Calculated properties

compound, space group, system, functional, remark, result, experimental value
zinc-blende ZnS, -, -, HSE06+BSE, -, 589 nm refractive index with excitonic contributions included 2.600, "refractive index 2.35 (cubic, at 633 nm, bulk)"
TiAuIn, F-43m, -, LAK, -, harmonic average of the effective mass of holes over crystal directions 0.964 mₑ, -
CsLi2BiBr6, R-3, "(10-10) biaxial strain, ε = -1%", r2SCAN meta-GGA, -, cell parameter along the c axis 26.04 angstrom; ρ_calc 3.765 g/cc; nearest-neighbor distance averaged over all atoms 2.830 angstrom; shortest Br nearest-neighbour distance 2.718 angstrom; longest Br bond length in the first coordination shell 2.869 angstrom; (10-10) out-of-plane strain 0.615 %, -
TaHfCN, R3m, -, r²SCAN+SOC, -, E_form -1.26 eV atom⁻¹, -
AlTe, Fm-3m, -0.75% uniaxial strain along [001], SCAN, -, density of states within about 0.2 eV of the Fermi energy 0.418 states/eV per atom; mean Fermi velocity ⟨v_F⟩ 10.40 10⁵ m/s; energy difference ΔE with respect to the unstrained lattice 0.377 meV atom⁻¹; applied uniaxial stress (σ > 0 for tension) -0.732 GPa, -
Ta2NbWAg2, Cmmm, -, r²SCAN+SOC, -, density of states within about 0.2 eV of the Fermi energy 0.588 states/eV per atom, -
CdHgZn5Te7, R3m, -, r2SCAN meta-GGA, -, a-axis lattice constant 4.407 angstrom; cell parameter along the c axis 75.99 angstrom; ρ_calc 5.975 g/cc; nearest-neighbor distance averaged over all atoms 2.671 angstrom, -
PtCoO2 delafossite, -, -, optB88-vdW, without LO-TO splitting, top zone-centre optical mode 701 cm-1, "highest zone-centre phonon 728 cm⁻¹ (delafossite, A1g, highest of Raman-active modes only, Raman scattering)"
AgAcPH, P4/nmm, -, r2SCAN meta-GGA, without LO-TO splitting, top zone-centre optical mode 916 cm-1, -
Zn2CdAl2, I4/mmm, -, PET-MAD-S 1.6 (machine-learned potential), -, Hill shear modulus 12.81 GPa; aggregate Young's modulus Y (VRH) 36.19 GPa; elastic constant C11 81.07 GPa; elastic constant C12 71.49 GPa; elastic constant C13 47.03 GPa; elastic constant C33 129.4 GPa, -
SrMg2AsP, P3m1, 1/1 superlattice, GGA-PBEsol, -, E_form -0.96 eV atom⁻¹, -
PbSn3Te3Se, Amm2, -, r2SCAN meta-GGA, -, a-axis lattice constant 4.458 angstrom; b-axis lattice constant 12.66 angstrom; cell parameter along the c axis 9.095 angstrom; ρ_calc 6.630 g/cc; nearest-neighbor distance averaged over all atoms 3.030 angstrom, -
CsScSe2, C2/c, -, r²SCAN+D3(BJ)-ATM, doubtful: it includes the strain energy of another functional's geometry, E_form -1.74 eV atom⁻¹, -
black phosphorus (P), -, -, PBEsol+D3(BJ), -, density of states within about 0.4 eV of the Fermi energy 0.081 states/eV per atom, -
V4GaSnC2, P-6m2, at the lattice parameters of V4GaGeC2, HSE06 hybrid DFT, -, lowest ω_opt(Γ) (< 0 if imaginary) 105.8 cm-1, -
MnFe2In, Fm-3m, -, MS-B86bl, not the ground state, density of states within about 0.2 eV of the Fermi energy 1.010 states/eV per atom; mean Fermi velocity ⟨v_F⟩ 2.523 10⁵ m/s; degree of spin polarisation around E_F -46.39 %; maximum atom-resolved spin moment 2.788 Bohr magnetons, -